Computed values

Task: estimate the LAK result for Ta4GaC2P [P-6m2].
Answer: theoretical band gap 0.00 eV

Task: estimate the MACE-MPA-0 (machine-learned potential) result for Cu₃BS₄ [#121].
Answer: lowest optical phonon at the zone centre (negative if imaginary) 90.79 cm⁻¹